Formula; Symmetry; Functional; Result
Ca₄CmO(BO₃)₃; Cm; r2SCAN meta-GGA; "mean Bader basin volume (Ca) 11.9 Å³; mean Bader basin volume (Cm) 17.5 Å³; mean Bader basin volume (B) 1.6 Å³; mean Bader basin volume (O) 15.8 Å³"
ScVFe2; P4/mmm; r2SCAN meta-GGA; "mean Bader basin volume (Sc) 11.2 Å³; mean Bader basin volume (V) 11.2 Å³; mean Bader basin volume (Fe) 17.9 Å³"
AgIr₃Sc₄; R3̄m; r2SCAN meta-GGA; "mean Bader basin volume (Sc) 10.0 Å³; mean Bader basin volume (Ir) 25.7 Å³; mean Bader basin volume (Ag) 20.8 Å³"
Ti8ON4; P-4m2; r2SCAN meta-GGA; "mean Bader basin volume (Ti) 11.7 Å³; mean Bader basin volume (O) 10.1 Å³; mean Bader basin volume (N) 11.5 Å³"
ordered Ba₁.₅Sr₀.₅Sn; Ibam; r2SCAN meta-GGA; "mean Bader basin volume (Ba) 35.9 Å³; mean Bader basin volume (Sr) 23.9 Å³; mean Bader basin volume (Sn) 67.4 Å³"
Al₄Ru₅Cr; P4/mmm; r2SCAN meta-GGA; "mean Bader basin volume (Cr) 9.5 Å³; mean Bader basin volume (Ru) 20.5 Å³; mean Bader basin volume (Al) 4.9 Å³"
C10H2N4O8Pb3; C2/c; r²SCAN+rVV10; "mean Bader basin volume (Pb) 24.0 Å³; mean Bader basin volume (C) 7.0 Å³; mean Bader basin volume (O) 15.4 Å³; mean Bader basin volume (N) 13.9 Å³; mean Bader basin volume (H) 6.9 Å³"
MnNiSe₄; P2/m; r²SCAN+rVV10; "mean Bader basin volume (Ni) 10.3 Å³; mean Bader basin volume (Mn) 10.0 Å³; mean Bader basin volume (Se) 25.4 Å³"
SmLi₃Te₃; R3̄; r²SCAN+rVV10; "mean Bader basin volume (Li) 4.0 Å³; mean Bader basin volume (Sm) 20.0 Å³; mean Bader basin volume (Te) 54.3 Å³"
CuCrSrAs₂; I4̄m2; r2SCAN meta-GGA; "mean Bader basin volume (Sr) 19.7 Å³; mean Bader basin volume (Cr) 12.9 Å³; mean Bader basin volume (Cu) 14.4 Å³; mean Bader basin volume (As) 27.8 Å³"
CrLi₅F₈; Cmmm; r²SCAN+U; "mean Bader basin volume (Li) 2.9 Å³; mean Bader basin volume (Cr) 7.3 Å³; mean Bader basin volume (F) 14.3 Å³"
CoFeBaAs₂; I4̄m2; r2SCAN meta-GGA; "mean Bader basin volume (Ba) 26.2 Å³; mean Bader basin volume (Fe) 12.8 Å³; mean Bader basin volume (Co) 13.7 Å³; mean Bader basin volume (As) 25.5 Å³"